First-principles data

intermetallic AgFeRh4Al2 [P4/mmm] by DFT (PBEsol) -> lowest zone-centre optic mode frequency (negative when imaginary) 99.91 cm^-1
C18H8B2N4O4 [P-1], at 1 GPa by r²SCAN+D3(BJ) -> lowest zone-centre optic mode frequency (negative when imaginary) 39.92 cm^-1
silver(I) phosphide (Ag3P) [Pm-3m] by MACE-MPA-0 (machine-learned potential) -> lowest zone-centre optic mode frequency (negative when imaginary) -67.84 cm^-1
BeCd2SSe2 [Imm2] by r2SCAN meta-GGA -> lowest zone-centre optic mode frequency (negative when imaginary) 38.49 cm^-1
intermetallic Pt5Sn2 [P4/mmm] by PET-OMat-S (machine-learned potential) -> lowest zone-centre optic mode frequency (negative when imaginary) 61.51 cm^-1
intermetallic Pt3Au5 [Cmmm] by EAM (force field) (remark: doubtful: it relaxed to a cell whose proportions differ from the given one's by over 8%) -> lowest zone-centre optic mode frequency (negative when imaginary) 47.96 cm^-1
TiPd4Ge3 (titanium palladium germanide) [I4/mmm] by HSE06 hybrid DFT -> lowest zone-centre optic mode frequency (negative when imaginary) -31.26 cm^-1
α-ThSi2-type LaSi2 [I41/amd] by PET-OMat-S (machine-learned potential) -> lowest zone-centre optic mode frequency (negative when imaginary) 107.7 cm^-1
VPSe [Immm] by PET-OMat-S (machine-learned potential) -> lowest zone-centre optic mode frequency (negative when imaginary) 151.9 cm^-1
intermetallic La4Pb3 [R-3] by PET-MAD-S 1.6 (machine-learned potential) -> lowest zone-centre optic mode frequency (negative when imaginary) 33.00 cm^-1
intermetallic PtIr3Al4 [Im-3m] by MACE-MPA-0 (machine-learned potential) -> lowest zone-centre optic mode frequency (negative when imaginary) 76.78 cm^-1
HfZr2TiO8 (hafnium zirconium titanium oxide) [C222], (010)-plane biaxial strain: +1.5% by DFT (PBEsol) -> lowest zone-centre optic mode frequency (negative when imaginary) 109.2 cm^-1, ε_∞ (isotropic average) 4.903, directionally averaged long-wavelength refractive index 2.214
LiIn3P2Te2 [P-4m2] by DFT (PBEsol) -> lowest zone-centre optic mode frequency (negative when imaginary) 34.58 cm^-1
MgZrTe2 [P63/mmc] by MACE-MPA-0+D3(BJ) (machine-learned potential) -> lowest zone-centre optic mode frequency (negative when imaginary) 53.99 cm^-1
intermetallic MgGa3 [Pm-3m] by PET-OMat-S (machine-learned potential) -> lowest zone-centre optic mode frequency (negative when imaginary) 92.44 cm^-1
KHCl2 [I4/mcm] by DFT-LDA -> lowest zone-centre optic mode frequency (negative when imaginary) 52.58 cm^-1
intermetallic TaPt6Ni2 [C2/m] by MACE-MPA-0 (machine-learned potential) -> lowest zone-centre optic mode frequency (negative when imaginary) 63.62 cm^-1
Ti2WAl2 [C2/m] by EAM (force field) (remark: doubtful: it relaxed to a cell whose proportions differ from the given one's by over 8%) -> lowest zone-centre optic mode frequency (negative when imaginary) 79.35 cm^-1
HfV2N (hafnium vanadium nitride) [P4/nmm] by DFT (PBEsol) -> lowest zone-centre optic mode frequency (negative when imaginary) 88.79 cm^-1
AuSbO2 [P6_3/mmc] by MACE-MPA-0 (machine-learned potential) -> lowest zone-centre optic mode frequency (negative when imaginary) -139.0 cm^-1
ordered Sn0.5Ge0.5 [P6_3mc] by r2SCAN meta-GGA -> lowest zone-centre optic mode frequency (negative when imaginary) 44.66 cm^-1
Ba2BiBr (barium bismuth bromide) [R-3m] by PET-OMAD-S (machine-learned potential) -> lowest zone-centre optic mode frequency (negative when imaginary) 61.58 cm^-1
Cs2AgAuSe2 (cesium silver gold selenide) [P-6m2] by WC -> lowest zone-centre optic mode frequency (negative when imaginary) 37.47 cm^-1
ordered Ge0.875Si0.125 [P-4m2] by rev-vdW-DF2 -> lowest zone-centre optic mode frequency (negative when imaginary) 64.98 cm^-1